monoclinic MoW<sub>6</sub> (C2/m) by PBEsol => density of states within about 0.2 eV of the Fermi energy 0.487 states/eV per atom
monoclinic Ti<sub>4</sub>Ir<sub>2</sub>Si<sub>3</sub>Ge (Cm) by HSE12+SOC => density of states within about 0.4 eV of the Fermi energy 0.260 states/eV per atom
LaNi4Ag (F-43m) by HSE06 => lowest zone-centre optic mode frequency (negative when imaginary) 109.2 cm-1
triclinic C<sub>16</sub>H<sub>8</sub>N<sub>2</sub> (P-1), at a pressure of 1 GPa by HSE06+D3 => calculated bandgap 2.05 eV
rhombohedral Sc<sub>2</sub>Rh<sub>4</sub>ZnAl (R-3m) by HSEsol => calculated bandgap 0.00 eV
orthorhombic LaLu<sub>5</sub>IrTe<sub>2</sub> (Amm2) by r²SCAN+SOC => volume 26.1 A^3/atom
WMoS<sub>3</sub>Se, atomically thin sheet by HSE06 => calculated bandgap 2.15 eV
triclinic C<sub>11</sub>H<sub>15</sub>AgCl<sub>2</sub>N<sub>2</sub>O<sub>2</sub> (P1) by r²SCAN+D3(BJ) (remark: doubtful) => effective mass of electrons 5.87 m0
trigonal Sc<sub>2</sub>CuGaO<sub>5</sub> (P3m1) by TPSSh (remark: doubtful: the run may have ended in a false, metastable or unconverged electronic or spin state) => calculated bandgap 0.27 eV
tetragonal Nb<sub>4</sub>VCo<sub>5</sub> (P4/mmm) by SevenNet-l3i5 (machine-learned potential) (remark: without LO-TO splitting) => highest-frequency Γ mode without LO–TO splitting 215 cm-1
orthorhombic Sc<sub>2</sub>SbSe (Pmmn) by optB88-vdW => volume 23.6 A^3/atom
Hf3SSe5 (P31m) by vdW-DF2 => C<sub>13</sub> 7.93 GPa, C<sub>33</sub> 28.80 GPa, C<sub>44</sub> 6.25 GPa, Poisson's ratio (Voigt–Reuss–Hill average) 0.243